Simulation summary

## Mo(110) with a terrace Br density of 0.9 per nm², etch step *Mo + *Br → MoBr(g) (the Mo is an adatom, and takes Br from the terrace), surface unit cell of 1.12 nm²
r2SCAN+rVV10 results
remark: not checked against measurements; a higher saddle may lie on the way; a lower path may exist; the open-shell product is less sure
highest overall barrier between any state and a later state, with the desorption step counted: 5.66 eV

## polar Pca2₁ ZrO2 with cation-site fractions of 6.25% Y and 6.25% Ta, biaxially strained (0%) (001) film, single Zr28Y2Ta2O64 SQS, coherent polarization reversal, O-crossing path through Pbcm (cation planes traversed)
r²SCAN results
remark: not checked against measurements
barrier height for polarization switching: 142.3 meV per formula unit
reaction energy of polarization switching, E_final − E_initial, without dopant rearrangement: -0.3 meV per formula unit
ferroelectric polarization Ps along c, half of the total reversal 2P_s: 68.4 μC cm⁻²